According to rev-vdW-DF2, SiF2 adsorbed on the Si-terminated C54-TiSi2(111) surface precovered with 17.6 Si atoms/nm² (1.36 nm² of surface per periodic cell) (remark: the surface itself rearranges; the layer rearranges into a lower form than its reference; the layer has a lower arrangement that the search missed; the search may have missed a lower arrangement of the layer) has a minimum Si-Si bond length between adsorbate and surface of 2.38 Å and a F–Si bond distance in the adsorbate of 1.61 Å.
According to rev-vdW-DF2, surface-bound SiH2SiH2 on (10-11)-oriented hexagonal MoSi2 with silicon termination (remark: some starts fell apart, so it may be short-lived) has a minimum Si-Si bond length between adsorbate and surface of 2.35 Å, a shortest Si–Mo bond length between adsorbate and surface of 2.54 Å, a shortest H–Mo bond length between adsorbate and surface of 1.82 Å, a shortest H–Si bond length between adsorbate and surface of 1.65 Å, a largest Si-H bond length inside the adsorbate of 1.72 Å and an intra-adsorbate Si–Si bond length of 2.33 Å.
At the rev-vdW-DF2 level, the SiH3 adsorbate on the silicon-terminated (111) face of CoSi2 already covered by 16.1 additional silicon atoms per square nanometer (1.12 nm² of surface per periodic cell) shows a minimum Si-Si bond length between adsorbate and surface of 2.36 Å and a Si–H bond distance in the adsorbate of 1.49 Å.
At the rev-vdW-DF2 level, SiCl on Si-terminated TiSi(210) (b < c < a setting) shows a minimum Si-Si bond length between adsorbate and surface of 2.40 Å, a shortest Si–Ti bond length between adsorbate and surface of 2.58 Å, a shortest Cl–Ti bond length between adsorbate and surface of 2.44 Å and a Si–Cl bond distance in the adsorbate of 2.26 Å.
At the rev-vdW-DF2 level, SiClI3 on Si-terminated Mo5Si3(110) (remark: some starts fell apart, so it may be short-lived) shows a minimum Si-Si bond length between adsorbate and surface of 2.59 Å, a shortest I–Mo bond length between adsorbate and surface of 2.81 Å, a Cl–Si bond distance in the adsorbate of 2.12 Å and a largest Si-I bond length inside the adsorbate of 2.80 Å.
According to rev-vdW-DF2, SiHF adsorbed on Si-terminated ZrSi2(021) (axes c < a < b) has a minimum Si-Si bond length between adsorbate and surface of 2.41 Å, a shortest Si–Zr bond length between adsorbate and surface of 3.31 Å, a F–Si bond distance in the adsorbate of 1.63 Å and a Si–H bond distance in the adsorbate of 1.50 Å.
At the rev-vdW-DF2 level, SiClI adsorbed on Si-terminated NiSi2(111) (remark: some starts fell apart, so it may be short-lived) shows a minimum Si-Si bond length between adsorbate and surface of 2.43 Å, a Cl–Si bond distance in the adsorbate of 2.11 Å and a Si–I bond distance in the adsorbate of 2.54 Å.
At the rev-vdW-DF2 level, SiCl2CH3 adsorbed on the Ni/Si termination of NiSi(111) shows a minimum Si-Si bond length between adsorbate and surface of 2.36 Å, a C–H bond distance in the adsorbate of 1.10 Å, a C–Si bond distance in the adsorbate of 1.86 Å and a largest Si-Cl bond length inside the adsorbate of 2.09 Å.